Q: What does the study of doping limits (r2SCAN, against HSE06's band edges) give for InAlSeS (space group C2/c)?
A: The p-type pinning energy relative to the VBM is 0.70 eV.

Task: estimate the DFT-HSE06 result for manganese tungsten oxide (space group P2/c).
Answer: computed electronic band gap 3.53 eV